Calculated properties

Within r2SCAN with semicore states, an O atom (bonded to 1 In, 1 Ga and 1 Zn at 1.81 to 2.07 Å) in low-density amorphous structure of InGaZnO₄ at 5.53 grams per cubic centimetre (quenched structure 2, no defects) (remark: such values missed their lab check; a learned potential made the glass) is found to have an oxygen-17 quadrupolar coupling C_Q of 4.89 MHz. Within r2SCAN, cerium-doped Hf₀.₅Zr₀.₅O₂ in the polar Pca2_1 phase, Ce on 6.25% of cation sites (fully relaxed, one Hf₁₅Zr₁₅Ce₂O₆₄ SQS, uniform switching through the tetragonal P4_2/nmc structure) (remark: not checked against measurements) is found to have a transition-state energy for polarization switching, relative to the initial polar state of 50.9 meV per formula unit, an E_reversed − E_initial (dopants fixed in place) of 3.0 meV per formula unit and a ferroelectric polarization Ps along c, half of the total reversal 2P_s of 49.5 μC/cm². Within HSE06-D3(BJ), the band of the N-H stretch of NH2 bonded to Hf and Si (the higher in wavenumber of 2 such; one mode per cell) at the reacting site after the step N-H* + HfCl4 → N-HfCl3* + HCl on α-cristobalite SiO₂(101) with a surface NH₂ density of 4.9 nm⁻² (simulation cell of 1.6 nm²) (remark: not checked against measurements; one of several forms of this termination; the product may have lower forms) is found to have an integrated IR absorption intensity per cell, polarised along the surface normal of 12 km/mol. the gas-phase dissociation BCl3(NHMe2)⁺ (in loosely held pieces) → BCl3 + HNMe2⁺ was studied in ωB97M-V//ωB97X-D3(BJ) (remark: not checked against measurements), where its fragmentation energy at 0 K equals 0.35 eV. One impact of a neutral 15 eV Ar atom on F/Si(100)-(2×1) (two F per dimer, one on each atom) (incident along the normal, on a line that passes 1.31 Å from Si 2.5 Å below the top and 0.63 Å from Si 3.9 Å below the top, slab at 0 K, depths below the host's highest atom, negative above it) was studied in r2SCAN molecular dynamics (remark: one trajectory, not a mean), where its projectile nearest-neighbour distance after 48.8 fs equals 2.66 Å, its projectile nearest-neighbour distance after 57.7 fs equals 2.28 Å, its projectile nearest-neighbour distance after 68.5 fs equals 1.97 Å, its projectile nearest-neighbour distance after 82.6 fs equals 2.27 Å, its projectile nearest-neighbour distance after 157.6 fs equals 2.81 Å and its projectile nearest-neighbour distance after 211.6 fs equals 2.54 Å. Ni(OH)₂ → Ni(OH) + OH (gas phase) was studied in ωB97M-V//ωB97X-D3(BJ) (remark: not checked against measurements), where its bond dissociation energy D_0 equals 4.03 eV. Within transition-state theory on r2SCAN+rVV10, the reaction TaCl5 → TaCl2* + Cl* + Cl* + Cl* (in which further bonds part too) on clean Mo(110) (lateral cell area 1.12 nm², under 10 Pa of gas) (remark: this method missed its lab check on sticking probabilities; a higher saddle may lie on the way; an upper limit; no saddle was found; other bonds change too) is found to have a log10 of the net rate per site in s⁻¹ at 150 °C, for this reaction in the absence of competing ones of 4.1, a log10 of the net rate per site in s⁻¹ at 250 °C, for this reaction in the absence of competing ones of 4.1, a log10 of the net rate per site in s⁻¹ at 350 °C, for this reaction in the absence of competing ones of 4.0 and a log10 of the net rate per site in s⁻¹ at 450 °C, for this reaction in the absence of competing ones of 4.0. Within ωB97M-V/SMD//B3LYP-D4, the first transition state in the aqueous cleavage of the Si-N bond of SiCl(OH)2-NHSiH3 (a cluster model of nitride with leftover Cl) by HF with H3O⁺ (3 further explicit waters, etchant at 1 mol/L, its parts already together, associative path; at this point: Si-F forms) is found to have a Si-N WBO (bond to leaving group) of 0.54, a partial charge on the central Si from IAO population analysis of 1.73 e, a leaving N atom charge (IAO) of -0.94 e and a Wiberg bond index (WBI) for the incipient Si–F bond of 0.13. Within HSE06, a Pt interstitial defect (Ptᵢ) in β-N₄Si₃ (lowest-energy configuration for each charge state) (remark: not checked against measurements) is found to have a donor level (0/+) above Ev of 1.85 eV, a rate of change with pressure of ET − EV for the (+1/0) level of -1 meV/GPa and a rate of change with pressure of EC − ET for the (+1/0) level of 15 meV/GPa. Ag at the Σ11 (332)[1-10] symmetric tilt grain boundary in fcc Cu (one solute atom per 1.20 nm²) was studied in RPBE (remark: only its sign in r2SCAN was checked against measurements), where its Rice-Wang change in cleavage work per impurity atom (negative when embrittling), impurity left in place on cleavage equals -0.12 eV. Cleavage along a (111) plane decorated with N interstitials in cubic Al (Fm3̄m, #225) (1 N per 4 primitive in-plane unit cells (planar density 3.63 × 10¹⁴ cm⁻²), electrically neutral cell, fracture plane between layers initially 2.30 Å apart) was studied in r2SCAN+rVV10 on r2SCAN geometries (remark: not checked against measurements), where its change in relaxed work of separation per N atom (bulk-to-surface segregation energy, negative if embrittling) equals -0.44 eV, its change in relaxed work of separation ΔW_sep/W_sep,0 relative to the pure crystal equals -11.7 % and its relaxed W_sep (total for the two surfaces) equals 1.946 J m⁻². the reaction Ni(CH2CHCH)(Cp)* → Ni(Cp)* + CH2CHCH* on Si-terminated NiSi2(111) was studied in harmonic transition-state theory on rev-vdW-DF2 (remark: this method missed its lab check on barriers; DFT didn't follow the whole path), where its log10 of the forward rate coefficient in s⁻¹ at 200 °C equals 11.1, its log10 of the forward rate coefficient in s⁻¹ at 300 °C equals 11.4, its log10 of the forward rate coefficient in s⁻¹ at 400 °C equals 11.7 and its log10(k_rev/s⁻¹) at 300 °C, per site at unit coverages equals 5.9. Within r2SCAN, the V_Ir–H complex in orthorhombic iridium silicide IrSi (Pnma, #62) (H adjacent to 1 Ir and 1 Si) (remark: not checked against measurements) is found to have a ZPE-uncorrected E_bind(H_i–vacancy) with attraction taken as positive of 0.72 eV and an E_bind(H_i–vacancy) incl. ZPE (attraction positive) of 0.67 eV. orthorhombic LuNiAl₂ intermetallic (Cmcm, #63) (r2SCAN-relaxed structure, a < c < b) was studied in PBEsol, where its average Fermi velocity equals 5.45 ×10⁵ m/s. An O atom (bonded to 1 Si at 1.59 Å and 1 In at 2.05 Å with an angle of 128°; 1.8 Å into the amorphous SiO2 from the interface) in a stack of amorphous InGaZnO₄ capped with amorphous SiO₂ (model no. 2) was studied in PBEsol ΔSCF on HSE06 geometries (remark: atoms' shifts narrowly missed their lab check; one small model of the interface; includes this model's interface dipole), where its O 1s CLS vs. mean BE inside a-InGaZnO₄ equals -0.37 eV, its O 1s BE shift due to initial-state effects, relative to the average BE inside the a-InGaZnO₄ layer equals -1.37 eV and its ΔBE(O 1s) from final-state screening (vs. a-InGaZnO₄ interior average) equals 1.00 eV. The reaction Ge-H* + Hf(NEtMe)4 → Ge-Hf(NEtMe)3* + HNEtMe (ligand exchange on a hydrogen-ended surface) on Ge(100)-(2×1)-H with singly H-terminated dimer atoms (surface supercell of 1.28 nm²) was studied in RPBE//r2SCAN+rVV10 (remark: not checked against measurements; a lower path may exist), where its surface reaction barrier from the adsorbed reactant, E_act equals 0.29 eV, its ETS relative to separated reactants equals 0.96 eV, its reverse activation energy from the adsorbed products equals -0.21 eV and its overall energy barrier including desorption (largest rise from any state to a later one) equals 1.18 eV.